DFT results

| Formula | Space group | System | Functional | Remark | Result |
|---|---|---|---|---|---|
| Mo (molybdenum) | Im3̄m, cubic | Cu_Mo at the (112) CTB | r²SCAN | not checked against measurements | segregation energy (on the site nearest the fault plane, negative if bound) -0.089 eV; segregation energy (on the lowest site near the fault, negative if bound) -0.355 eV |
| ZnO (zinc oxide) | P6₃mc, hexagonal | Li substituting for Zn at a prismatic stacking fault (PSF) on (112̄0), displacement vector 1/2[11̄01], charge state -1 | r²SCAN | not checked against measurements | segregation energy (on the site nearest the fault plane, negative if bound) -0.039 eV |